formula & space group & system & functional & remark & result \\
\hline
SiO$_2$(101) (α-cristobalite, single SiOH: 4.9 nm⁻²) & - & surface O atom (bonded to Si, and to Mo of the adsorbate; 0.1 Å above the adsorbate-free surface's top heavy atom) beside the adsorbed product of the step O-MoOCl3* + NH3 → O-MoOCl2(NH2)* + HCl (earlier: MoOCl4 binds at O-H and loses Cl as HCl), surface coverage 0.61 nm⁻² & r2SCAN on r2SCAN+rVV10 geometries & the product may have lower forms & initial-state Bader charge of O (no core hole) -1.34 e; net Bader charge of the core-ionized oxygen atom, core-hole charge included -0.81 e \\
TiCl$_3$⁺ + SiH$_3$ + 2e⁻ channel in electron ionization of gas-phase Ti(SiH$_3$)Cl$_3$ & - & - & CCSD(T)//ωB97X-D3(BJ) & not checked against measurements; some of this molecule's thresholds have a large triples correction & thermochemical reaction threshold ΔE(0 K) 10.68 eV \\
hafnium zirconate (HfZrO$_4$) & Pc & copper-for-hafnium substitution (Cu$_\text{Hf}$), polar orthorhombic phase, Hf and Zr in alternate (001) planes, charge -3, atom: O with 2 Zr at 2.05 to 2.17 Å and 1 Hf at 2.07 Å, 3.1 Å from the defect & r2SCAN & - & ground-state partial charge on oxygen from Bader analysis -1.31 e; Bader charge difference Δq of O (defective minus pristine crystal) 0.04 e \\
a shorted capacitor of tetragonal (P4mm) BaTiO3 (001) between TiC(001) electrodes & - & 16 cation planes thick, ending in TiO2 below and BaO above, rock-salt TiC strained to fit the film, abrupt single-domain model, polarized toward the top interface, planes counted from the interface that the polarization points away from & r2SCAN+rVV10 & not checked against measurements; the electrode is strained by up to 8.2% & local cation–anion polar displacement normal to the interface at cation plane 7 0.12 Å; local cation–anion polar displacement normal to the interface at cation plane 8 0.10 Å; local cation–anion polar displacement normal to the interface at cation plane 9 0.12 Å; local cation–anion polar displacement normal to the interface at cation plane 10 0.10 Å; local cation–anion polar displacement normal to the interface at cation plane 11 0.12 Å; local cation–anion polar displacement normal to the interface at cation plane 12 0.10 Å \\
gaseous GaMe(NMe2)⁺ & - & singlet, cation of: (dimethylamido)(methyl)gallium & ωB97X-D3(BJ) & - & energy of zero-point vibrations 3.245 eV \\
Al & Fm-3m & F-H pair (F off-centre on a vacant Al site and interstitial H), 108-site supercell, 2.56 Å apart, sharing no host neighbours, F beside 3 Al, H beside 3 Al & PBEsol on rescaled r2SCAN geometries & not checked against measurements; takes r2SCAN's k-mesh correction, which is too large for this functional; may include binding to the vacancy beside F; the interaction reaches far, so further shells and periodic images may matter & E$_b$ (positive if bound) 0.371 eV \\
clean (0001) facet of Ru & - & H2 adsorbed on a full inhibitor layer of methanesulfonic acid (bound by MeSO3H → CH3SO3* + ½ H2; 5.7 per nm²), lateral cell area: 1.57 nm² & r2SCAN+rVV10 & the reference surface relaxed to a lower form & d(H_ads–Ru_surf), shortest 1.80 Å; max. intramolecular H-H elongation (adsorbed vs. gas phase) 12 %; net Bader charge of the adsorbed molecule 0.07 e \\
aqueous conversion of [Mn(C4H4O6)(H2O)3] (octahedral, sextet, ligand bound by 1 alcohol OH and 2 carboxyl O, protonated at alcohol O and coordinated alcohol O) to [Mn(C4H4O6)(H2O)5] (octahedral, sextet, ligand bound by 1 carboxyl O, protonated at alcohol O ×2) & - & balanced by liquid water; ligand, in any protonation state: L-tartrate & ωB97M-V/SMD//B3LYP-D4 with no outer waters & not checked against measurements & standard Gibbs energy difference (products − reactants) at 25 °C 18.2 kJ/mol \\
atomic I adsorbed on Si-terminated PtSi(011) (axes b < a < c) & - & - & rev-vdW-DF2 & this method missed its lab check & E$_{ads}$ (negative if bound) -2.73 eV; formation energy referenced to gas-phase HI and H$_2$ -1.60 eV \\
gaseous SiOCl⁺ & - & singlet, cation of: chlorooxosilicon & ωB97X-D3(BJ) & - & energy of zero-point vibrations 0.151 eV \\
gas-phase ion-pair formation e⁻ + iPrCpH → C7H9⁺ (SMILES C[CH]C1=CC=CC1) + CH3⁻ + e⁻ & - & parent molecule: 1-isopropylcyclopentadiene & CCSD(T)//ωB97X-D3(BJ) & not checked against measurements & thermochemical reaction threshold ΔE(0 K) 9.50 eV \\
Si(001)-2×1 with adsorbed H on all spectator sites & - & band of the Si-H stretch of SiH2 bonded to C and Cl (2 modes per cell) at the reacting site after the step SiH2Cl2(g) → SiH2Cl* + Cl* (at the two atoms of one dimer (bare Si and bare C)), lateral cell size 2.4 nm² & rev-vdW-DF2 & not checked against measurements; the product may have lower forms & infrared intensity per cell for polarization perpendicular to the surface 5.2 km/mol \\
perovskite SrTiO3 with 3 Ba for Sr in 4 formula units & - & lowest arrangement found, (110) film clamped to the lattice of SrRuO3, space group Pmm2, pseudocubic axes a ≤ b, single domain at 0 K and fixed strain & r2SCAN+rVV10 with PBEsol's Born charges and ε∞ & this method missed its lab check; for one orientation of the dopants; the cell is polar, so this may be a frozen ferroelectric's response; omits the quantum motion that keeps real SrTiO3 non-polar & smallest eigenvalue of the static dielectric tensor 46.4; intermediate principal static relative permittivity 63.7; largest principal static dielectric constant 238 \\
single Ag atom on freestanding 1H-phase WS$_2$ monolayer with both S atoms removed from each of two neighbouring columns & - & where the adatom comes to rest & r2SCAN+rVV10 & - & Bader partial charge of silver 0.13 e; μ_Ag (Hirshfeld) 0.02 μ_B; net spin magnetization 1 μ_B; shortest Ag-W distance 2.79 Å \\
CNH* dissociation into NH* and C* on Rh(111) & - & - & harmonic transition-state theory on r2SCAN+rVV10//rev-vdW-DF2 & the same calculation in rev-vdW-DF2 missed its lab check on barriers; the slab's lower magnetic state isn't used & decadic logarithm of the forward rate coefficient in s⁻¹ at 200 °C -2.5; decadic logarithm of the forward rate coefficient in s⁻¹ at 300 °C 0.0; decadic logarithm of the forward rate coefficient in s⁻¹ at 400 °C 1.7; log10 k$_b$ (s⁻¹ per site, unit coverages) at 300 °C -3.1 \\
gaseous MgI⁺ & - & singlet, cation of: magnesium monoiodide & ωB97X-D3(BJ) & - & Mg–I interatomic distance 2.426 Å \\
amorphous InGaZnO4 & - & O atom (bonded to 1 In and 3 Zn; 2.56 Å from the defect) at interstitial H (charge -1; as H on metal; nearest metals Zn at 1.8 Å, Ga at 1.8 Å, In at 2.1 Å, In at 2.7 Å and Zn at 3.1 Å) & LAK on r2SCAN geometries & such values missed their lab check; a learned potential made the glass; usually not the lowest form at this charge; the sign means little, as η is near 1 & ¹⁷O quadrupole coupling C_Q (eQV_zz/h) -1.95 MHz \\
an NbOI2-type monolayer of NbOBr2 & - & relaxed from a polar start & HSE06 on r2SCAN+rVV10 geometries & not checked against measurements & in-plane P_2D 127 pC/m; effective charge per metal atom averaged over the polar displacement 9.6 e \\
Ga$_2$O$_3$ in the amorphous state & - & Ga atom (bonded to 5 O; 3.71 Å from the defect) at interstitial H (charge -1; as H on metal; nearest metals Ga at 1.5 Å, Ga at 3.0 Å, Ga at 3.1 Å, Ga at 3.1 Å and Ga at 3.2 Å) & r2SCAN & not checked against measurements; a learned potential made the glass; usually not the lowest form at this charge; without the cell's charged background, about 0.2 eV higher per unit of positive charge; with the core hole its sign may differ & initial-state Ga 1s core-level shift (CLS) from the mean Ga binding energy in the defect-free film -0.42 eV; defect-induced initial-state shift in the Ga 1s binding energy of the same atom -0.35 eV \\
diplatinum silicide (Pt$_2$Si) & I4/mmm & off-stoichiometric, +0.2 at.% Pt & r2SCAN + transition-state theory with r2SCAN vibrations & this method missed its lab check on diffusion in compounds; a lower path may exist & activation energy for net-transport (non-tracer) diffusion of Pt in the basal plane at 300 °C 2.95 eV; lg(D$_{⊥c}$/(cm²/s)) of Pt, net-transport non-tracer diffusivity, T = 100 °C -40.5; lg(D$_{⊥c}$/(cm²/s)) of Pt, net-transport non-tracer diffusivity, T = 300 °C -27.1; lg(D$_{⊥c}$/(cm²/s)) of Pt, net-transport non-tracer diffusivity, T = 400 °C -23.2; in-plane (basal) D$_0$ for net mass transport of Pt, non-tracer 0.07 cm²/s; ΔV* for Pt diffusion ⊥ c (net transport, not tracer) 0.74 atomic volumes \\
surface-fluorinated α-Al$_2$O$_3$(0001), 15.3 F nm⁻² & - & reaction Al(HCOO)* + 2 F* → Al vacancy + AlF2(HCOO)(g) at a top Al atom (originally bonded to 3 O and 3 F), lateral cell area of 1.37 nm² & r2SCAN+rVV10 & not checked against measurements & energy change on desorption of the etch product 3.88 eV \\
molybdenum (Mo) & - & gold-vacancy complex (Au$_\text{Mo}$–V$_\text{Mo}$), in the most stable geometry along its diffusion pathway & r2SCAN & the same calculation in PBEsol missed its lab check & lowest eigenvalue of the elastic dipole tensor (positive for lattice expansion) -10.9 eV; intermediate eigenvalue of the elastic dipole tensor (positive for lattice expansion) -7.0 eV; largest principal value of the elastic dipole tensor (positive for lattice expansion) -7.0 eV \\
an O vacancy near the interface of amorphous SiO2 on amorphous InGaZnO4 (model 2) & - & 5.3 Å into the amorphous SiO2 from interface 2, total charge +1, reaction: among the atoms of Si-H-Si, a step that breaks O-Si and Si-H and forms Si-Si and O-H & r2SCAN + transition-state theory with a kT/h prefactor & one path at one site in one model; a more direct path may be much lower; an end point may not be fully relaxed; may include a change elsewhere in the stack; more than one step, with one saddle converged; the products have a lower arrangement; not checked against measurements & log10 of the backward rate constant in s⁻¹, including ZPE correction, at 125 °C -2.3; log10 of the backward rate constant in s⁻¹, including ZPE correction, at 400 °C 4.1 \\
gas-phase reaction SiI3OCH(CH2N(CH3)2)(CH3) → CH3N(CH3)CH2CHCH2 + SiI3OH & - & - & ωB97M(2)//PBE0-D3(BJ) & the same calculation in ωB97M-V missed its lab check on main-group barriers & enthalpy barrier at 298 K for one step 220.3 kJ/mol \\